Compound & Symmetry & System & Functional & Ionisation energy [eV] \\
\hline
ScSCl & Pmmn & sheet, 2 layers & HSE06+D3 & 7.40 \\
Ga$_5$AlP$_4$As$_2$ (010) & Cm & film 17.5 angstroms in thickness & PBEsol & 5.23 \\